{"compound": "ScAuZnIn", "space_group": "F-43m, cubic", "system": "Cu on the Zn site, 1 in 8", "method": "HSE06", "remark": "doubtful: it includes the strain energy of another functional's geometry", "ΔE_sub [eV]": -0.30}
{"compound": "Bi5Sb3O14", "space_group": "P-1, triclinic", "method": "PBEsol", "mean atomic volume [A^3/atom]": 15.1}
{"compound": "pentacopper silicide", "space_group": "Cm, monoclinic", "system": "Ge on the Si site, 1 in 6", "method": "PBEsol", "mean density of states in a window of roughly ±0.4 eV centred on EF [states/eV per atom]": 0.298}
{"compound": "tetrataenite (FeNi)", "system": "(110) slab, 7.0 Å film", "method": "PBEsol", "net spin moment [μ_B/atom]": 1.67}